Calculated properties

At the PET-OMAD-S+D3(BJ) (machine-learned potential) level, ordered Sn0.2Si0.8C in I-4, No. 82 shows an elastic constant C44 of 190.4 GPa, a Poisson's ratio (Hill average) of 0.210, a Vickers hardness (empirical estimate) of 22.12 GPa, a longitudinal speed of sound in a polycrystal of 9.561 km/s, a transverse speed of sound in a polycrystal of 5.791 km/s and an elastic Debye temperature of 855.1 K. At the GGA-PBEsol level, Hg4Sn3PbS4 in P3m1, No. 156 shows an elastic constant C44 of 15.60 GPa, a highest zone-centre vibration of the computed cell of 216.6 cm⁻¹, a Poisson's ratio (Hill average) of 0.329, a longitudinal speed of sound in a polycrystal of 2.303 km/s, a transverse speed of sound in a polycrystal of 1.161 km/s and an elastic Debye temperature of 132.0 K. According to PET-OMat-S (machine-learned potential), Ca5Mg in P4/mmm, No. 123 has an elastic constant C44 of 15.63 GPa, a Poisson's ratio (Hill average) of 0.286, a longitudinal speed of sound in a polycrystal of 4.351 km/s, a transverse speed of sound in a polycrystal of 2.380 km/s and an elastic Debye temperature of 233.6 K. According to MACE-MPA-0 (machine-learned potential), LaPdGeP in P4/nmm, No. 129 has an elastic constant C44 of 36.33 GPa, a Poisson's ratio (Hill average) of 0.300, a longitudinal speed of sound in a polycrystal of 4.343 km/s, a transverse speed of sound in a polycrystal of 2.321 km/s and an elastic Debye temperature of 279.5 K. According to GGA-PBEsol, Ag2Pt5Cu in I4/mmm has an elastic constant C44 of 92.73 GPa, a Poisson's ratio (Hill average) of 0.353, a longitudinal speed of sound in a polycrystal of 4.305 km/s, a transverse speed of sound in a polycrystal of 2.054 km/s and an elastic Debye temperature of 279.1 K. At the r²SCAN level, α-AlF3 in R-3c shows an elastic constant C44 of 89.21 GPa, a highest zone-centre vibration of the computed cell of 711.5 cm⁻¹, a Poisson's ratio (Hill average) of 0.005, a longitudinal speed of sound in a polycrystal of 6.597 km/s, a transverse speed of sound in a polycrystal of 4.654 km/s and an elastic Debye temperature of 682.1 K. At the PET-MAD-S 1.6 (machine-learned potential) level, KBe4As3 in P4/mmm, No. 123 shows an elastic constant C44 of 24.72 GPa, a Poisson's ratio (Hill average) of 0.208, a longitudinal speed of sound in a polycrystal of 5.095 km/s, a transverse speed of sound in a polycrystal of 3.094 km/s and an elastic Debye temperature of 393.7 K. At the MACE-MPA-0+D3(BJ) (machine-learned potential) level, KLi2Sb in R-3m, No. 166 shows an elastic constant C44 of 7.91 GPa, a Poisson's ratio (Hill average) of 0.206, a longitudinal speed of sound in a polycrystal of 3.885 km/s, a transverse speed of sound in a polycrystal of 2.365 km/s and an elastic Debye temperature of 261.9 K. According to PET-OMat-S (machine-learned potential), NbCu in P4/mmm, No. 123 has an elastic constant C44 of 80.36 GPa, a Poisson's ratio (Hill average) of 0.365, a longitudinal speed of sound in a polycrystal of 4.740 km/s, a transverse speed of sound in a polycrystal of 2.184 km/s and an elastic Debye temperature of 295.9 K. At the SevenNet-l3i5 (machine-learned potential) level, CsNa2ScP2O8 in P-3m1, No. 164 shows an elastic constant C44 of 42.12 GPa, a Poisson's ratio (Hill average) of 0.258, a longitudinal speed of sound in a polycrystal of 5.823 km/s, a transverse speed of sound in a polycrystal of 3.324 km/s and an elastic Debye temperature of 454.5 K. At the PET-MAD-S 1.6 (machine-learned potential) level, CsNa2BiBr6 in R3, No. 146 shows an elastic constant C44 of 4.79 GPa, a Poisson's ratio (Hill average) of 0.347, a longitudinal speed of sound in a polycrystal of 2.242 km/s, a transverse speed of sound in a polycrystal of 1.084 km/s and an elastic Debye temperature of 110.5 K. According to MACE-MPA-0 (machine-learned potential), NbAu6Ga in P4/mmm, No. 123 has an elastic constant C44 of 21.77 GPa, a Poisson's ratio (Hill average) of 0.444, a longitudinal speed of sound in a polycrystal of 3.099 km/s, a transverse speed of sound in a polycrystal of 0.987 km/s and an elastic Debye temperature of 128.1 K. According to SevenNet-0 (machine-learned potential), Ba2TlSbO6 in I4/m, No. 87 (remark: doubtful: the cell is unstable against strain in DFT) has an elastic constant C44 of 36.38 GPa and a Poisson's ratio (Hill average) of 0.334. At the MACE-MPA-0 (machine-learned potential) level, ZnIn2SiO6 in R3 shows an elastic constant C44 of 39.93 GPa, a Poisson's ratio (Hill average) of 0.265, a longitudinal speed of sound in a polycrystal of 5.230 km/s, a transverse speed of sound in a polycrystal of 2.955 km/s and an elastic Debye temperature of 439.1 K. At the SevenNet-0 (machine-learned potential) level, TiTaSi3C5 in P3m1, No. 156 shows an elastic constant C44 of 59.75 GPa, a Poisson's ratio (Hill average) of 0.334, a longitudinal speed of sound in a polycrystal of 7.384 km/s, a transverse speed of sound in a polycrystal of 3.688 km/s and an elastic Debye temperature of 543.6 K. At the MACE-MPA-0 (machine-learned potential) level, KTlS in P3m1, No. 156 shows an elastic constant C44 of 6.72 GPa, a Poisson's ratio (Hill average) of 0.311, a longitudinal speed of sound in a polycrystal of 2.378 km/s, a transverse speed of sound in a polycrystal of 1.245 km/s and an elastic Debye temperature of 129.0 K.